Calculated properties

Li2FeTe2 [P-4m2], -1% biaxial strain in the (001) plane by SevenNet-l3i5 (machine-learned potential) (remark: not the ground state) → energy relative to the unstrained cell 0.569 meV/atom, mean in-plane stress, positive in tension -0.353 GPa